At the LDA level, BaCa₂Sb₂ (P3̄m1, trigonal) shows a static εr of 14.6.
According to PBE+D3(BJ), CsH (Pm3̄m, cubic) has a static εr of 14.5.
According to PBE+D3(BJ), MgBr2 (P-3m1) (on the lattice of MgCl2) has a static εr of 6.1.
According to PBE, beta-Si₃N₄ (starting from the P63/m structure) has a static εr of 8.1. As measured, it has a static permittivity of 7.9 (β, ceramic, 298 K).
According to PBEsol, LiCa3MgB3N6 (R-3m) has a static εr of 15.8.
According to PBE, low cristobalite (SiO₂) has a static εr of 4.0. Measurements on SiO2 (P41212) find a static permittivity of 3.81 (cristobalite, ceramic, microwave frequency).
At the PBE+D4 level, KLiSe (P4/nmm) (+1.6% uniaxial strain along [100], other dimensions held) shows a static εr of 8.6.
According to PBE, A-La₂O₃ (biaxial ε∥ = +2%, (0001) plane) (remark: doubtful: the differences between the cells may be largely numerical noise or rounding) has a static εr of 36.8. Experiment gives unstrained La2O3 (hexagonal, P-3m1) a static permittivity of 30.